Experimentally, AgFeSe2 (I-42d) has a band gap of 0.23 eV (chalcopyrite). hybrid DFT (HSE06) gives chalcopyrite AgFeSe2 a calculated E_g of 1.69 eV. r2SCAN+rVV10 predicts that SrGe2S2 (P-3m1) has a calculated E_g of 0.00 eV. Slack's formula on r2SCAN's elastic constants gives KMgAlAs2 (P2/m) a κ_L (Slack, 300 K) of 6.1 W m⁻¹ K⁻¹. DFT (r2SCAN) gives the (10-12) face of Sc3Sb2S (P-3m1) a WF of 3.68 eV. DFT (r2SCAN) predicts that the (10-1) face of Sr2MnWO6 (P2_1/c) has a specific surface energy of 1.15 J/m2. r2SCAN+rVV10 predicts that La16As2O16Te3Se2 (C2/m) has a formation energy per atom of -3.21 eV/atom. DFT (r2SCAN) gives rock-salt YO a V/N of 13.8 Å^3/atom. DFT (r2SCAN) gives the (213) face of Nb5Si3 (I4/mcm) a specific surface energy of 2.37 J/m2. Boltzmann equation in r2SCAN gives ScTi4Ni4CuSn5 (R3m) (temperature: 300) a mean phonon thermal conductivity at 300 K calculated with the r2SCAN functional of 11.2 W m⁻¹ K⁻¹, a smallest principal value of the lattice thermal conductivity tensor at 300 K from the Boltzmann transport equation with r²SCAN of 9.93 W m⁻¹ K⁻¹, a lattice thermal conductivity anisotropy ratio κ_max/κ_min at 300 K (BTE, r2SCAN) of 1.20, an average relative linewidth ⟨Γ/ω⟩ at 300 K from the r2SCAN phonon Boltzmann equation of 0.59 % and an off-diagonal share of the lattice thermal conductivity at 300 K from r2SCAN Boltzmann transport of 1.97 %. DFT (r2SCAN) gives LiSr4CeCd4As7 (P63/mmc) a modulus of rigidity of 33 GPa and a Young's modulus E of 82 GPa. DFT (r2SCAN) gives Ba2InSb3Te (Cm) a net spin moment of 0.00 μ_B/atom. r2SCAN, of the electrons alone, at long wavelengths gives Ca2AgO3 (P-1) an index of refraction (n) of 3.319 and a birefringence of 2.925.